Calculated properties

## Mn3Ga [Fm-3m]
r2SCAN + spin-orbit coupling results
net spin magnetization: 0.76 T
expt.: Mn3Ga (D0_3, Fm-3m): saturation magnetisation 0.113 T (300 K, sputtered film on V (001))

## Pd2SrSb [R-3m, No. 166]
DFT (r2SCAN) results
absolute value of eQV_zz/h at the palladium nucleus: 156 MHz
Pd NQR frequency ν_NQR (highest line): 46.7 MHz
EFG Vzz (Sb): -2.20 ×10²¹ V/m²
EFG asymmetry parameter η at the Sb site: 0.00
absolute value of eQV_zz/h at the antimony nucleus: 28.9 MHz
Sb NQR frequency ν_NQR (highest line): 8.66 MHz

## InZn4Pt3Sr2 [P-4m2, No. 115]
DFT (r2SCAN) results
per-atom electron population of the occupied In(5p) states: 2.8
mean energy of the filled indium 5p states measured from the Fermi level: -2.98 eV

## CoYbFrSe3 [Cmcm, No. 63]
r2SCAN+rVV10 results
cell volume per atom: 29.4 Å^3/atom

## Ga6NiMgCa2 [P-3m1, No. 164]
DFT (r2SCAN) results
E_form: -0.41 eV atom⁻¹

## RbIBr2 [P63/mmc]
r2SCAN+rVV10 results
minimum iodine–bromine bond distance d_min: 2.72 Å
minimum rubidium–bromine bond distance d_min: 3.42 Å

## Rb4BeBr6 [Cm]
r2SCAN+rVV10 results
minimum beryllium–bromine bond distance d_min: 2.15 Å
minimum rubidium–bromine bond distance d_min: 3.25 Å

## Cu2LaAs2O4Se2 [C2/m, No. 12]
DFT (r2SCAN) results
calculated energy gap: 0.00 eV